formula, case, method, remark, distance from Al to its nearest bonded Ru neighbour [Å], longest Al-Ru bond distance [Å], lower end of the Al–Al bond-length range [Å], Al-Al bond length (max) [Å], Al–Si(ads) bond length [Å]
pristine RuAl (110) facet, "surface Al atom (bonded to 6 Ru and 4 Al, and to Si of the adsorbate; 0.1 Å below the adsorbate-free surface's top heavy atom) beside reacted SiMeCl3 (split into CH3Si (on Al and Ru) and 3 × Cl (on Al and Ru)), areal coverage of 1.00 per square nanometer", r2SCAN+rVV10, other products may be lower, 2.53, 2.60, 2.90, 2.98, 2.65